Simulation summary

a-HfO$_2$ with a surface OH coverage of 6.7 per nm², tetrakis(dimethylamido)hafnium adsorbed on a full inhibitor layer of acetylacetone (enol) (bound by Hacac + OH* → C5H7O2* + H2O; 3.3 per nm²), slab cell with a surface area of 1.19 nm²
functional: transition-state theory on HSE06-D3(BJ)//r2SCAN+rVV10
remark: not checked against measurements; one patch of a glass that a learned potential made; with estimated vibrations
log10 of the rate constant of molecular desorption in s⁻¹ (150 °C): 10.8
log10 of the rate constant of molecular desorption in s⁻¹ (250 °C): 12.4